Computed values

Within DFT (r2SCAN), the (041) surface of ZrPdGa2 (Cmcm) is found to have a surface energy of 1.50 J/m2. Within DFT (r2SCAN), tetragonal CaScBi (I4/mmm, No. 139) is found to have a B$_{0}$ of 47 GPa. Within r2SCAN+U, orthorhombic SmCrO$_{3}$ is found to have a formation energy from the elements of -3.20 eV atom⁻¹. TaRh (P4/mmm) was studied in DFT (PBEsol), where its B$_{0}$ equals 262 GPa. A (201)-oriented surface of orthorhombic GdIrGe (Pnma, No. 62) was studied in DFT (r2SCAN) (remark: perhaps lowered by a distortion), where its surface energy equals 1.32 J/m2. cubic AgSe$_{2}$ (Pa-3, No. 205) was studied in DFT (r2SCAN), where its density equals 6.38 g/cm^3, its formation energy with respect to competing phases equals -22 meV atom⁻¹, its E$_{coh}$ equals 2.73 eV atom⁻¹ and its N(E$_{F}$) equals 0.50 per eV per atom. orthorhombic Cu$_{3}$PS$_{4}$ (Pmn2$_{1}$, No. 31) was studied in a calculation of effective masses (r2SCAN on HSE06's structure, without spin-orbit coupling), where its conduction-band density of states effective mass equals 1.78 m_e, its density of states effective mass of holes m$_{dh}$ equals 1.29 m_e, its average effective mass of holes equals 1.09 m_e, its minimum CB to CB+1 separation ΔE$_{min}$ around the CBM equals 0.00 eV, its electron effective mass in the lightest direction equals 0.39 m_e and its electron effective mass in the heaviest direction equals 2.69 m_e. trigonal Sr$_{17}$CaCu$_{18}$P$_{18}$ (P-3m1, No. 164) was studied in hybrid DFT (HSE06), where its magnetic moment per atom equals 0.00 Bohr magnetons per atom. Within r2SCAN+rVV10, rhombohedral ZnAlPS (R3m, No. 160) is found to have a formation energy from the elements of -0.86 eV atom⁻¹. Within r2SCAN, averaged at 300 K, over all directions, cubic ordered Cd$_{0.75}$Zn$_{0.25}$Se (P-43m, No. 215) is found to have an average effective mass of holes of 0.82 m_e. Within DFT (r2SCAN), cubic Ba$_{2}$ZnOsO$_{6}$ (Fm-3m, No. 225) is found to have a B$_{0}$ of 144 GPa. Within DFT (r2SCAN), a dilute As dopant in orthorhombic HfTa$_{5}$Mo$_{6}$ (Immm, No. 71) is found to have a ΔH$_{sol}$(As) of -0.84 eV, a heat of solution of arsenic at its solubility limit of 2.17 eV and an As solute misfit volume ΔV of 0.3 Å^3. Within hybrid DFT (HSE06), trigonal LaSnO (P-3m1, No. 164) is found to have a magnetic moment per atom of 0.00 Bohr magnetons per atom. Within DD-r2SCANH with spin-orbit coupling, Aurivillius-phase PbBi$_{2}$Nb$_{2}$O$_{9}$ (Cmc2$_{1}$, No. 36) is found to have a calculated electronic band gap of 3.74 eV. In experiments on it, the optical gap is 2.88 eV. Within the RPA on two polymorphs (on r2SCAN's orbitals), L12 HfAl$_{3}$ is found to have a random-phase approximation (RPA) energy referenced to the alternative crystal structure of 33 meV atom⁻¹. olivine-type Ca$_{2}$SiSe$_{4}$ was studied in DFT (r2SCAN), where its average volume per atom equals 28.3 Å³/atom.